First-principles data

Crystal & Symmetry & Theory & Result \\
\hline
La2Y2CSb2 & I4/mmm & r2SCAN+rVV10 & field gradient Vzz (La) -13.3 ×10²¹ V/m²; field gradient's asymmetry (La) 0.00; quadrupole coupling size (La) 66.1 MHz; highest NQR line (La) 14.2 MHz; field gradient Vzz (Y) -24.8 ×10²¹ V/m²; field gradient's asymmetry (Y) 0.07 \\
Mg8ZnN6 & P63/mcm & GW (G0W0 from r2SCAN) & theoretical least direct gap 2.62 eV; quasiparticle weight at valence top 0.74; quasiparticle weight at conduction bottom 0.80; theoretical band gap with spin-orbit coupling 2.62 eV; theoretical least direct gap with spin-orbit coupling 2.62 eV \\
AuPt$_2$Mn & I4/mmm, No. 139 & r2SCAN meta-GGA & wavelength (dip in reflectance) 630 nm; reflectance (dip in reflectance) 59 % \\
Lu2WO6 & P2/c & r2SCAN meta-GGA & electrons per atom (filled shells, O 2p) 4.9; band centre from the valence band top (filled shells, O 2p) -2.32 eV \\